surface-fluorinated monoclinic ZrO2(-111) (F coverage: 18.0 atoms/nm²), reaction Zr* + 4 F* + 3 Hhfac(g) → Zr vacancy + ZrF(hfac)3(g) + 3 HF(g) at a top Zr atom (originally bonded to 6 F; already out on the surface, 6.4 Å from its lattice site), for a reconstructed variant of the surface, lateral cell area 1.33 nm²
functional: r²SCAN+rVV10
remark: this method missed its lab check on which materials etch; the surface has many rebuilt forms, and lower ones may exist; the surface is metastable, as it has a lower form
overall reaction energy per atom removed: 2.02 eV

β-PbF2(111), reaction Pb* + 2 F* + 2 HI(g) → Pb vacancy + PbI2(g) + 2 HF(g) at a top Pb atom (originally bonded to 7 F), 1.35 nm² cell
functional: r²SCAN+rVV10
remark: this method missed its lab check on which materials etch; may include a rearrangement of the surface; the vacancy's form may be peculiar to r2SCAN+rVV10
overall reaction energy per atom removed: 1.44 eV

crystalline CdF2 (Fm-3m), etch reaction CdF2(s) + HNMe2(g) → CdF(NMe2)(g) + HF(g)
functional: r²SCAN+rVV10
overall reaction energy per atom removed: 3.89 eV

(-111)-oriented HfF4 surface, reaction Hf* + 4 F* + 2 SiCl4(g) → Hf vacancy + HfF2Cl2(g) + 2 SiFCl3(g) at a top Hf atom (originally bonded to 6 F), in-plane supercell area: 1.78 nm2
functional: HSE06-D3(BJ)//r²SCAN+rVV10
remark: r2SCAN+rVV10 missed its lab check on which materials etch
overall reaction energy per atom removed: 2.17 eV

a-ZrF4, reaction Zr* + 4 F* + 3 Si(CH3)3(OCH3)(g) → Zr vacancy + ZrF(OCH3)3(g) + 3 SiF(CH3)3(g) at a top Zr atom (originally bonded to 6 F), in-plane supercell area: 1.39 nm2
functional: HSE06-D3(BJ)//r²SCAN+rVV10
remark: r2SCAN+rVV10 missed its lab check on which materials etch; one site of one small amorphous model
overall reaction energy per atom removed: 2.41 eV

(001)-oriented SnF4 surface, reaction Sn* + 4 F* + 4 CH3SH(g) → Sn vacancy + Sn(SCH3)4(g) + 4 HF(g) at a top Sn atom (originally bonded to 6 F), in-plane supercell area: 1.65 nm2
functional: ωB97M-V//r²SCAN+rVV10
remark: r2SCAN+rVV10 missed its lab check on which materials etch
overall reaction energy per atom removed: 3.65 eV

fluorinated anatase TiO2(101) carrying 10.3 F/nm², reaction Ti* + 4 F* + 3 H2(g) → Ti vacancy + TiH3F(g) + 3 HF(g) at a top Ti atom (originally bonded to 4 O and 2 F), in-plane supercell area: 1.16 nm2
functional: RPBE//r²SCAN+rVV10
remark: r2SCAN+rVV10 missed its lab check on which materials etch
overall reaction energy per atom removed: 7.50 eV

(10-10)-oriented LaCl3 surface, reaction La* + 3 Cl* + 3 H2O(g) → La vacancy + La(OH)3(g) + 3 HCl(g) at a top La atom (originally bonded to 8 Cl), in-plane supercell area: 1.96 nm2
functional: RPBE//r²SCAN+rVV10
remark: r2SCAN+rVV10 missed its lab check on which materials etch
overall reaction energy per atom removed: 4.12 eV

(0001) surface of fluorinated α-Al2O3, 10.2 F atoms/nm², reaction Al* + 3 F* + HCl(g) → Al vacancy + AlF2Cl(g) + HF(g) at a top Al atom (originally bonded to 3 F and 3 O), for a reconstructed variant of the surface, lateral cell area 1.37 nm²
functional: rev-vdW-DF2//r²SCAN+rVV10
remark: r2SCAN+rVV10 missed its lab check on which materials etch; the surface has many rebuilt forms, and lower ones may exist
overall reaction energy per atom removed: 4.31 eV

(110) surface of α-PdCl2, reaction Pd* + 2 Cl* + 2 HNMe2(g) → Pd vacancy + Pd(NMe2)2(g) + 2 HCl(g) at a top Pd atom (originally bonded to 4 Cl), in-plane supercell area: 1.55 nm2
functional: r²SCAN+rVV10
remark: this method missed its lab check on which materials etch
overall reaction energy per atom removed: 5.96 eV

crystalline CuBr (F-43m), etch reaction CuBr(s) + NH3(g) → CuBr(NH3)(g)
functional: rev-vdW-DF2//r²SCAN+rVV10
remark: only r2SCAN+rVV10 has a lab check's verdict
overall reaction energy per atom removed: 0.35 eV

bulk InF3 (R-3c), etch reaction InF3(s) + iPrOH(g) → InF2(OiPr)(g) + HF(g)
functional: r²SCAN+rVV10
overall reaction energy per atom removed: 3.80 eV

crystalline CrF3 (R-3c), etch reaction CrF3(s) + Hhfac(g) → CrF2(hfac)(g) + HF(g)
functional: ωB97M-V//r²SCAN+rVV10
remark: only r2SCAN+rVV10 has a lab check's verdict
overall reaction energy per atom removed: 3.13 eV

fluorine-passivated β-Ga2O3(010) with 11.6 fluorine atoms per nm², reaction Ga* + 3 F* + 3 Htfac(g) → Ga vacancy + Ga(tfac)3(g) + 3 HF(g) (tfac = trifluoroacetylacetonate) at a top Ga atom (originally bonded to 3 F and 2 O), in-plane supercell area: 1.37 nm2
functional: r²SCAN+rVV10
remark: this method missed its lab check on which materials etch; the surface is metastable, as it has a lower form
overall reaction energy per atom removed: 3.55 eV

(10-14)-oriented MnCl2 surface, reaction Mn* + 2 Cl* + SMe2(g) → Mn vacancy + MnCl2(SMe2)(g) at a top Mn atom (originally bonded to 5 Cl), in-plane supercell area: 1.58 nm2
functional: RPBE//r²SCAN+rVV10
remark: not checked against measurements
overall reaction energy per atom removed: 0.47 eV

GaF3(01-12) plus one GaF3 unit, reaction Ga* + 3 F* + 3 SiI4(g) → GaI3(g) + 3 SiFI3(g) at the added Ga atom (originally bonded to 6 F), in-plane supercell area: 2.01 nm2
functional: ωB97M-V//r²SCAN+rVV10
remark: r2SCAN+rVV10 missed its lab check on which materials etch
overall reaction energy per atom removed: -0.64 eV

fluorinated bixbyite Y2O3(111), with 3.1 F per nm², reaction Y* + 3 F* + 3 Ga(NMe2)3(g) → Y vacancy + Y(NMe2)3(g) + 3 GaF(NMe2)2(g) at a top Y atom (originally bonded to 3 O and 3 F), 1.94 nm² cell
functional: HSE06-D3(BJ)//r²SCAN+rVV10
remark: r2SCAN+rVV10 missed its lab check on which materials etch
overall reaction energy per atom removed: 10.69 eV

α-AlF3(01-12) at its sixfold site, reaction Al* + 3 F* + H2(g) → Al vacancy + AlHF2(g) + HF(g) at a top Al atom (originally bonded to 6 F), 1.92 nm² cell
functional: RPBE//r²SCAN+rVV10
remark: r2SCAN+rVV10 missed its lab check on which materials etch
overall reaction energy per atom removed: 4.75 eV

CaF2(111), reaction Ca* + 2 F* + SiI4(g) → Ca vacancy + CaFI(g) + SiFI3(g) at a top Ca atom (originally bonded to 7 F), 1.52 nm² cell
functional: HSE06-D3(BJ)//r²SCAN+rVV10
remark: r2SCAN+rVV10 missed its lab check on which materials etch
overall reaction energy per atom removed: 5.60 eV

chlorinated monoclinic HfO2(-111), with 9.2 Cl per nm², reaction Hf* + 4 Cl* + 3 CH3COOH(g) → Hf vacancy + HfCl(CH3COO)3(g) + 3 HCl(g) at a top Hf atom (originally bonded to 4 O and 3 Cl), 1.31 nm² cell
functional: r²SCAN+rVV10
remark: this method missed its lab check on which materials etch; includes the strain of a crowded layer; may include a rearrangement of the surface
overall reaction energy per atom removed: 1.05 eV

NiCl2(10-14) plus one NiCl2 unit, reaction Ni* + 2 Cl* + 2 H2(g) → NiH2(g) + 2 HCl(g) at the added Ni atom (originally bonded to 4 Cl), in-plane supercell area: 1.44 nm2
functional: RPBE//r²SCAN+rVV10
remark: r2SCAN+rVV10 missed its lab check on which materials etch; another spin state is close in energy; its electronic state is in doubt
overall reaction energy per atom removed: 3.06 eV

adsorbate-free CoO(100), reaction Co* + 2 Hacnac(g) → Co vacancy holding 2 H + Co(acnac)2(g) (acnac = 4-iminopent-2-en-2-olate) at a top Co atom (originally bonded to 5 O), in-plane supercell area: 1.42 nm2
functional: r²SCAN+rVV10
remark: this method missed its lab check on which materials etch; a structure isn't fully relaxed; another spin state is close in energy
overall reaction energy per atom removed: -0.68 eV

crystalline MgF2 (P42/mnm), etch reaction MgF2(s) + 2 iPrOH(g) → Mg(OiPr)2(g) + 2 HF(g)
functional: r²SCAN+rVV10
overall reaction energy per atom removed: 5.70 eV

ZnF2(101), reaction Zn* + 2 F* + 2 CH4(g) → Zn vacancy + Zn(CH3)2(g) + 2 HF(g) at a top Zn atom (originally bonded to 5 F), 1.32 nm² cell
functional: ωB97M-V//r²SCAN+rVV10
remark: r2SCAN+rVV10 missed its lab check on which materials etch
overall reaction energy per atom removed: 5.30 eV

(01-12) FeF3 at the fivefold site, reaction Fe* + 3 F* + Hacac(g) → Fe vacancy + FeF2(acac)(g) + HF(g) at a top Fe atom (originally bonded to 5 F), in-plane supercell area: 1.33 nm2
functional: rev-vdW-DF2//r²SCAN+rVV10
remark: r2SCAN+rVV10 missed its lab check on which materials etch
overall reaction energy per atom removed: 3.01 eV